Computed values

PBEsol predicts that Hf5N8Sc2Zr (I4/mmm) has a DOS near EF (about ±0.4 eV) of 0.282 states/eV per atom.

v2-sregTM predicts that Al8Ni3Rh3Ru2 (P4/mmm) (biaxial ε∥ = +1%, (001) plane) has a DOS near EF (about ±0.4 eV) of 0.347 states/eV per atom.

r2SCAN+D3(BJ)-ATM gives C16H8Br8GaS4Se8 (C2/c) (+1% [001] uniaxial strain, lateral dimensions fixed) a DOS near EF (about ±0.4 eV) of 0.069 states/eV per atom.

LDA predicts that Ti4MoGeSi2 (Imm2) has a DOS near EF (about ±0.4 eV) of 0.696 states/eV per atom.

r2SCAN+rVV10 gives Nb3S5Se3Sn (P3m1) (under 2 GPa pressure) a DOS near EF (about ±0.4 eV) of 0.475 states/eV per atom.

HSE06 gives CaRuCuSi2 (C2) a DOS near EF (about ±0.4 eV) of 0.354 states/eV per atom.

vdW-DF-cx predicts that Ir3NiSi2 (P-4m2) has a DOS near EF (about ±0.4 eV) of 0.626 states/eV per atom.

optB86b-vdW gives FePd3Pt5 (Imm2) (NM calculation) a DOS near EF (about ±0.4 eV) of 1.806 states/eV per atom.